hexafluoro-1,3-butadiene adsorbed on clean Al(111), coverage 0.91 per nm², intact / r2SCAN+rVV10 (remark: at best metastable, as a reacted form is lower in r2SCAN+rVV10) / minimum C-Al distance between adsorbate C and surface Al 2.10 angstrom / largest change in carbon-carbon bond length on adsorption 0.166 angstrom / largest change in C–F bond distance upon adsorption 0.080 angstrom
CH3NCH2 adsorbed on Al/Cu-terminated θ-CuAl2(101) / rev-vdW-DF2 / nearest surface Al distance from adsorbate C 2.00 angstrom / nearest surface Al distance from adsorbate N 1.92 angstrom / nearest surface Cu distance from adsorbate N 2.07 angstrom / longest C-H bond length in the adsorbate 1.11 angstrom / longest C-N bond length in the adsorbate 1.48 angstrom
CH3 on Al-terminated D0₂₃-ZrAl3(110) / rev-vdW-DF2 / nearest surface Al distance from adsorbate C 2.00 angstrom / carbon–hydrogen bond length in the adsorbate 1.10 angstrom